* Si0.5Ge0.5(100)-(2×1), with one Cl on each dimer atom, etch step (*Si)SiCl3 + *Ge-Cl → *Si-*Ge + SiCl4(g), where the two that stay were already bonded before the step (SiCl4 leaving, with a neighbour's Cl; once the site has reacted with 2 HCl), at the Si that starts bonded to Cl at 2.04, Cl at 2.04, Cl at 2.04 and Si at 2.38 Å, whose 2.38 Å bond breaks, 1.22 nm² cell: r²SCAN+rVV10 (remark: includes the strain of a crowded layer; its k-points omit Γ, so the gap may be too wide; one random arrangement of the alloy) energy of the highest occupied state of the initial slab, referenced to vacuum -6.26 eV, slab LUMO energy vs. vacuum before the reaction step -4.59 eV